First-principles data

With r2SCAN meta-GGA, we obtain for an O atom (bonded to 3 Ga; 3.78 Å from the defect) at interstitial H (charge -1; as H on metal; nearest metals In at 2.1 Å, In at 2.1 Å, Zn at 2.7 Å, Ga at 2.7 Å and In at 2.7 Å) in glassy InGaZnO4 (remark: such values missed their lab check; a learned potential made the glass; usually not the lowest form at this charge) a quadrupole coupling C_Q of ¹⁷O of 5.26 MHz and a field-gradient asymmetry η of 0.33.
With r2SCAN meta-GGA, we obtain for an O atom (bonded to 2 Ga and 2 Zn at 1.84 to 2.37 Å) in amorphous oxide with a metal composition of In:Ga:Zn = 4:2:3 (pristine structure from quench run 2) (remark: such values missed their lab check; a learned potential made the glass) a quadrupole coupling C_Q of ¹⁷O of -3.03 MHz and a field-gradient asymmetry η of 0.74.
With HSE06 on r²SCAN geometries, we obtain for an O atom (bonded to 2 In and 1 Ga; 2.99 Å from the defect) at interstitial H (charge -1; as a hydroxyl; nearest metals Ga at 2.4 Å, Ga at 2.5 Å, Ga at 2.5 Å, Ga at 2.7 Å and In at 3.3 Å) in amorphous oxide with a metal composition of In:Ga:Zn = 1:3:2 (remark: such values missed their lab check; a learned potential made the glass; it may ionize in a larger cell; metals trap two of the electrons, and in HSE06 such forms are almost never as stable as charge +1; the sign means little, as η is near 1) a quadrupole coupling C_Q of ¹⁷O of 5.14 MHz.
Calculations on an O atom (neighbours Ga at 1.82 Å (which has 4 O), Ga at 1.89 Å (5 O), In at 2.09 Å (5 O); 2.66 Å from the defect) at an O vacancy (charge 0; the missing O was bonded to 1 In, 2 Ga and 1 Zn; nearest metals Ga at 1.6 Å, In at 1.7 Å, Ga at 2.5 Å, Zn at 2.6 Å and In at 3.8 Å) in amorphous oxide with a metal composition of In:Ga:Zn = 1:2:1 with LAK on r²SCAN geometries (remark: such values missed their lab check; a learned potential made the glass) yield a quadrupole coupling C_Q of ¹⁷O of 5.55 MHz and a field-gradient asymmetry η of 0.37.
With r2SCAN meta-GGA, we obtain for an O atom (bonded to 4 Zn; 2.97 Å from the defect) at interstitial H (charge -1; as H on metal; nearest metals Zn at 1.6 Å, Zn at 1.9 Å, Zn at 2.4 Å, Zn at 2.4 Å and Zn at 2.9 Å) in a-InZnO (In:Zn = 1:5) (remark: such values missed their lab check; a learned potential made the glass; usually not the lowest form at this charge) a quadrupole coupling C_Q of ¹⁷O of -1.99 MHz and a field-gradient asymmetry η of 0.70.
Calculations on an O atom (of a hydroxyl; neighbours Zn at 1.96 Å (which has 5 O), Zn at 2.05 Å (4 O), In at 2.25 Å (5 O); H at 0.976 Å; 0.98 Å from the defect) at interstitial H (charge +1; as a hydroxyl; nearest metals Zn at 2.3 Å, Zn at 2.5 Å, In at 2.7 Å, Zn at 2.7 Å and In at 2.9 Å) in a-InZnO (In:Zn = 1:1) with LAK on r²SCAN geometries (remark: such values missed their lab check; a learned potential made the glass; includes a lasting rearrangement of the glass) yield a quadrupole coupling C_Q of ¹⁷O of -5.87 MHz and a field-gradient asymmetry η of 0.44.
Calculations on an O atom (bonded to 1 In and 3 Ga; 2.87 Å from the defect) at interstitial H (charge -1; as H on metal; nearest metals In at 1.9 Å, In at 1.9 Å, Ga at 2.7 Å, Ga at 2.8 Å and Ga at 3.3 Å) in amorphous In-Ga oxide (In:Ga = 1:2) with HSE06 on r²SCAN geometries (remark: such values missed their lab check; a learned potential made the glass; usually not the lowest form at this charge) yield a quadrupole coupling C_Q of ¹⁷O of 3.55 MHz.
With LAK on r²SCAN geometries, we obtain for an O atom (neighbours Ga at 1.87 Å (which has 4 O), Ga at 1.89 Å (5 O), Ga at 1.89 Å (4 O); 3.48 Å from the defect) at an O vacancy holding two H (charge 0; as two H on metals; the missing O was bonded to 3 Ga; nearest metals Ga at 1.6 Å, Ga at 1.8 Å, Ga at 2.7 Å, Ga at 2.8 Å and Ga at 3.4 Å) in glassy Ga2O3 (remark: such values missed their lab check; a learned potential made the glass) a quadrupole coupling C_Q of ¹⁷O of 6.13 MHz and a field-gradient asymmetry η of 0.31.
Calculations on an O atom (bonded to 3 In and 1 Zn; 3.68 Å from the defect) at an O vacancy holding two H (charge +2; as one H on metal and a hydroxyl; the missing O was bonded to 3 In and 1 Ga; nearest metals Ga at 1.8 Å, In at 2.3 Å, In at 2.3 Å, In at 2.3 Å and In at 3.5 Å) in amorphous In-Ga-Zn oxide (In:Ga:Zn = 5:1:3) with r2SCAN meta-GGA (remark: such values missed their lab check; a learned potential made the glass) yield a quadrupole coupling C_Q of ¹⁷O of 3.46 MHz and a field-gradient asymmetry η of 0.58.
With LAK on r²SCAN geometries, we obtain for an O atom (bonded to 2 In, 1 Ga and 1 Zn at 1.93 to 2.14 Å) in amorphous oxide with a metal composition of In:Ga:Zn = 2:1:2 (pristine structure from quench run 1) (remark: such values missed their lab check; a learned potential made the glass) a quadrupole coupling C_Q of ¹⁷O of -1.66 MHz.
Calculations on an O atom (bonded to 2 In, 1 Ga and 1 Zn; 2.85 Å from the defect) at interstitial H (charge +1; as a hydroxyl; nearest metals Ga at 2.3 Å, Zn at 2.5 Å, In at 2.6 Å, In at 2.9 Å and Ga at 2.9 Å) in amorphous oxide with a metal composition of In:Ga:Zn = 1:3:6 with LAK on r²SCAN geometries (remark: such values missed their lab check; a learned potential made the glass) yield a quadrupole coupling C_Q of ¹⁷O of 3.12 MHz.
Calculations on an O atom (bonded to 2 In and 2 Zn; 3.21 Å from the defect) (the lower in coupling of 2 such) at an O vacancy holding one H (charge -1; as H on metal; the missing O was bonded to 4 In; nearest metals In at 1.9 Å, In at 2.2 Å, In at 2.3 Å, In at 2.7 Å and Zn at 2.9 Å) in a-InZnO (In:Zn = 1:2) with HSE06 on r²SCAN geometries (remark: such values missed their lab check; a learned potential made the glass; it may ionize in a larger cell; metals trap two of the electrons, and in HSE06 such forms are almost never as stable as charge +1; the sign means little, as η is near 1) yield a quadrupole coupling C_Q of ¹⁷O of -1.59 MHz.